Computed values

According to r2SCAN+rVV10, the B34O9S28(0001) surface in R3 has a surface energy γ of 0.12 J/m^2.
At the DFT-r2SCAN level, the Fe5Si3(100) surface in Cmmm shows a surface energy γ of 2.02 J/m^2.
According to DFT-r2SCAN, the MnRhAl(102) surface in P4/mmm has a surface energy γ of 2.06 J/m^2.
According to DFT-r2SCAN, the TiNb4Te2S6(01-2) surface in P-1 has a surface energy γ of 0.30 J/m^2.
According to DFT-r2SCAN, the (331) surface of Sc6Ir16Si7 in Fm-3m has a surface energy γ of 2.10 J/m^2.
According to DFT-r2SCAN, the LaHg2(11-23) surface in P6_3/mmc has a surface energy γ of 0.77 J/m^2.
At the DFT-r2SCAN level, the La2O3(100) surface in Pbcn shows a surface energy γ of 0.80 J/m^2.
According to DFT-r2SCAN, the K3Na2SiP3(110) surface in P2_1/c has a surface energy γ of 0.34 J/m^2.
At the r2SCAN+rVV10 level, the Fe7Ge(111) surface in Fm-3m shows a surface energy γ of 2.35 J/m^2.
According to DFT-r2SCAN, the (02-21) surface of SrBeO2 in P3121 has a surface energy γ of 1.10 J/m^2.
According to DFT-r2SCAN, the (010) surface of Ti3ZnN in Cmcm has a surface energy γ of 1.94 J/m^2.
At the DFT-r2SCAN level, the Pt7Al3O6(10-13) surface in P-3m1 shows a surface energy γ of 1.60 J/m^2.
According to DFT-r2SCAN, the FeRhIn6(101) surface in Pmn2_1 has a surface energy γ of 0.83 J/m^2.
According to DFT-r2SCAN, the VMn2C(010) surface in Pnma has a surface energy γ of 2.14 J/m^2.
At the DFT-PBEsol level, the CoZn2Sn(101) surface in P4_2/mnm (ISPIN = 1) shows a surface energy γ of 1.24 J/m^2.
At the DFT-r2SCAN level, the Sc2GaVN2(10-14) surface in P6_3/mmc shows a surface energy γ of 1.61 J/m^2.